First-principles data

Formula, Case, Theory, Remark, Shift in the platinum 4f binding energy from its average in the interior of the electrode in the structure without the defect [eV]
m-HfO2(010) clad between Pt(111) electrode layers, Pt atom (bonded to 1 H at 1.58 Å and 9 Pt at 2.68 to 3.08 Å; bonded to the added H; in the electrode's outer plane) at H on O's site (1.7 Å into the monoclinic HfO2(010) from the electrode's outer plane) in a stack, r2SCAN ΔSCF, atoms' shifts narrowly missed their lab check; one small model of the interface, 0.72